Computed values

formula & space group & system & theory & strain energy Es [meV/atom] & mean biaxial stress (tension positive) [GPa] \\
\hline
HfCrRuAl & F-43m & +2.4% biaxial strain in the (111) plane, other dimensions held & SevenNet-0 (machine-learned potential) & 20.38 & 8.485 \\